Calculated properties

Calculations on magnesium-doped HfO2, monoclinic P21/c polymorph, 6.25% cation-site substitution, 3.12% of O sites vacant as compensation (clamped to the polar phase's (001) plane at 0% biaxial strain, in its own lowest orientation, one quasi-random Hf30Mg2O62 cell) with r2SCAN+rVV10 (remark: not checked against measurements) yield a mean static permittivity (at fixed strain) of 16.5, a static permittivity normal to the film (at fixed strain, with its long axis along the film's normal and its twofold axis in the film's plane) of 14.4, a mean optical permittivity of 4.46, a lowest principal static permittivity (at fixed strain) of 14.2, a middle principal static permittivity (at fixed strain) of 17.5 and a highest principal static permittivity (at fixed strain) of 17.7. Calculations on an isolated slab with 8 metal-atom layers built from bulk ferroelectric Pca21 ZrO2 in the (110) orientation (polar axis c, at -1.5% biaxial strain, bare) with HSE06 on r2SCAN+rVV10 geometries (remark: not checked against measurements; the k-mesh can miss a band edge) yield an electron affinity (from the bulk band edge, mean of both faces) of 1.21 eV. Calculations on Lu-substituted Al0.67Sc0.33N in the rocksalt structure (Lu cation-site fraction 8.33%) (stress-free, one quasi-random Al28Sc16Lu4N48 cell) with HSE06 on r2SCAN+rVV10 geometries (remark: this method missed its lab check) yield a calculated band gap (counting any defect levels) of 2.1 eV. With transition-state theory on ωB97M-V//PBE0-D3(BJ), we obtain for the gas-phase reaction TaH5 + HF → TaH4F + H2 (remark: not checked against measurements; the reactants first form a complex; the barrier from the reactants' complex may be much higher) a log10 of the rate per molecule in s⁻¹ under 100 Pa of the co-reactant (300 °C) of 6.6 and a log10 of the rate per molecule in s⁻¹ under 100 Pa of the co-reactant (400 °C) of 6.1. With ωB97M-V//r2SCAN+rVV10, we obtain for HNMe2 adsorbed on bare AlN(10-10) (coverage 1.08 per nm², intact) (remark: not checked against measurements) an adsorption energy (negative if bound) of -2.30 eV. Calculations on an isolated pair of neutral Ar and Hf atoms (lowest electronic state found, spin-unrestricted) with scalar-relativistic r2SCAN yield an expectation value of S² (0.7 Å apart) of 0.00, an expectation value of S² (0.8 Å apart) of 0.00, an expectation value of S² (0.9 Å apart) of 0.00, an expectation value of S² (1 Å apart) of 2.01, an expectation value of S² (1.1 Å apart) of 1.00 and an expectation value of S² (1.2 Å apart) of 1.01. With harmonic transition-state theory on optB88-vdW//rev-vdW-DF2, we obtain for the reaction Al(CH3CH(CH2)CH3)2(iPr-amd)* → Al(CH3CH(CH2)CH3)2* + iPr-amd* on Al/Ni-terminated NiAl(110) (iPr-amd: N,N'-diisopropylacetamidinate) (remark: the same calculation in rev-vdW-DF2 missed its lab check on barriers; a much lower path may exist; only an estimate, as no saddle converged) a log10 of the forward rate constant in s⁻¹ (200 °C) of -5.1, a log10 of the forward rate constant in s⁻¹ (300 °C) of -2.3, a log10 of the forward rate constant in s⁻¹ (400 °C) of -0.3, a log10 of the backward rate constant in s⁻¹ (300 °C, per site at unit coverages) of -4.3 and a log10 of the reaction probability per collision from the gas (300 °C) of -9.9. Calculations on the sublimation Ga2(C6H9F3NO)2(Me)4(s) → Ga2(C6H9F3NO)2(Me)4(g) (C6H9F3NO has SMILES CC(C)(C)N=C([O-])C(F)(F)F) (molecular crystal, space group P21/c, 2 formula units per primitive cell, hypothetical packing copied from the Al analogue, an ordered model of a disordered crystal) with rev-vdW-DF2 (remark: this method missed its lab check on differences between like compounds; this functional's sublimation energies depend on the pseudopotentials) yield a static sublimation energy (no vibrations) of 123.6 kJ/mol, a sublimation enthalpy at 298 K (estimated as the static energy minus 2RT) of 118.7 kJ/mol, an energy to separate the crystal into unrelaxed molecules of 130.6 kJ/mol and an energy change of a free molecule on relaxing from its shape in the crystal of -7.0 kJ/mol. Calculations on dissociative electron attachment to gas-phase AsOCl3 yielding AsCl3⁻ + O with ωB97M-V//ωB97X-D3(BJ) (remark: not checked against measurements) yield a thermochemical threshold energy at 0 K of 1.09 eV. Calculations on the gas-phase dissociation AlMe2(GeH3) → AlMe2 + GeH3 with r2SCAN-D4//ωB97X-D3(BJ) (remark: not checked against measurements) yield a bond dissociation energy at 0 K of 2.83 eV. Calculations on an O vacancy near the interface of amorphous Al2O3 on amorphous InGaZnO4 (1.4 Å into the amorphous Al2O3 from interface 2, total charge 0, reaction: the O vacancy + H2 → 2 H on its cations) with HISS + transition-state theory with a kT/h prefactor (remark: one path at one site in one model; not checked against measurements) yield a log10 of the zero-point-corrected forward rate per second (at 125 °C) of -3.9, a log10 of the zero-point-corrected forward rate per second (at 400 °C) of 3.2, a log10 of the zero-point-corrected reverse rate per second (at 125 °C) of -14.7 and a log10 of the zero-point-corrected reverse rate per second (at 400 °C) of -3.2. Calculations on an O atom (neighbours Ga at 1.94 Å (which has 5 O), In at 2.08 Å (6 O), Zn at 2.12 Å (5 O), In at 2.39 Å (6 O); 2.18 Å from the defect) at an O vacancy (charge +2; the missing O was bonded to 1 In and 3 Zn; nearest metals Zn at 2.0 Å, Zn at 2.1 Å, In at 2.3 Å, Zn at 2.6 Å and In at 3.2 Å) in non-crystalline InGaZnO4 (1 eV broadening, energy scale calibrated to ZnO's measured peak) with r2SCAN with half a core hole (remark: such values missed their lab check; a learned potential made the glass) yield an onset of the O K-edge absorption (where the cross-section reaches 0.25 Mb) of 531.58 eV, a centroid of the O K-edge absorption (over 528 to 548 eV) of 538.80 eV, a peak energy of the O K-edge absorption (1st of 4 peaks) of 533.9 eV, a peak energy of the O K-edge absorption (2nd of 4 peaks) of 536.9 eV, a peak energy of the O K-edge absorption (3rd of 4 peaks) of 538.5 eV and a peak energy of the O K-edge absorption (4th of 4 peaks) of 542.3 eV.